crystal & system & functional & remark & result \\
\hline
adsorbate-free GaAs(111)A in its (2×2) phase & neutral N atom on As's site, 1.66 nm² simulation cell & r2SCAN+rVV10 & - & mean length of the N atom's bonds to the host (in the second atomic layer (a fourfold site)) 2.05 Å; mean length of the N atom's bonds to the host (in the second atomic layer (a threefold site)) 1.89 Å; fourth-layer mean N–host bond length 2.05 Å; average N–host bond length for N in the sixth atomic layer 2.05 Å \\
clean Si(001)-2×1, calculated in a cell of four dimers & neutral N atom on Si's site, 1.18 nm² simulation cell & r2SCAN+rVV10 & includes a rearrangement of the surface & mean N–host bond length ⟨d⟩ at a site in the outermost atomic layer 1.82 Å; average length of the N–host bonds in the third atomic layer, in the trough between dimer rows 1.83 Å; average N bond length to host neighbours, layer 3 (under a dimer row) 1.95 Å; mean bond length of N to its host neighbors in the fourth layer, inter-row site 1.83 Å; mean N–host bond distance at a fourth-layer site beneath a dimer row 1.82 Å; average N–host bond length for N in the sixth atomic layer 2.01 Å \\